| Crystal | System | Method | Remark | Result |
|---|---|---|---|---|
| the reaction 3 Ir(CH2CHCH2)3(g) + 5/3 Si3H8(g) → Ir3Si5(s) + 9 CH3CHCH2(g) + 13/6 H2(g) | - | ωB97M(2) with measured sublimation enthalpies and rev-vdW-DF2's formation energy of the solid | the same calculation in ωB97M-V missed its lab check | reaction enthalpy at 298 K -10.03 eV |
| a-SiO2 with a surface Si-CH3 concentration of 4.1 × 10¹⁴ cm⁻² | etch step (*O)2Si(CH3)2 + HF(g) → (*O)SiF(CH3)2 + *OH (HF breaking the Si-O back bond), 1.45 nm² slab cell, reaction at the Si with starting bonds of 1.64 and 1.65 Å to O and 1.84 and 1.85 Å to C, of which the 1.65 Å one is cleaved | r2SCAN+rVV10 | may include the release of crowding strain; one patch of a glass that a learned potential made; one site of one small amorphous model | change Δp in the outward component of the cell's electric dipole moment from the starting surface to the final state with products adsorbed -0.15 e Å |